Calculated properties

DFT-r2SCAN run on tetragonal Pb2CuZnO4 (space group P4/mmm, tetragonal) finished: mass density = 7.997 g/cm³, mean NN distance = 2.021 angstrom, a-axis lattice constant = 3.827 angstrom, unit cell dimension c = 8.609 angstrom, mean Pb-site bond distance (CN = 8) = 2.706 angstrom
DFT-r2SCAN run on cubic BaCu2 (space group Fd-3m, cubic) finished: mass density = 6.953 g/cm³, mean NN distance = 2.978 angstrom, a-axis lattice constant = 7.964 angstrom, mean Cu-site bond distance (CN = 6) = 2.816 angstrom
rVV10 run on cubic CSe (space group P213, cubic) finished: mass density = 2.913 g/cm³, mean NN distance = 1.706 angstrom, a-axis lattice constant = 5.920 angstrom, Se-site bond distance averaged over the first neighbor shell = 1.706 angstrom
DFT-r2SCAN run on AsAlNP (space group P2221) finished: mass density = 3.696 g/cm³, mean NN distance = 2.100 angstrom, a-axis lattice constant = 4.725 angstrom, unit-cell edge length b = 5.353 angstrom, unit cell dimension c = 5.218 angstrom, mean As-site bond distance (CN = 4) = 2.366 angstrom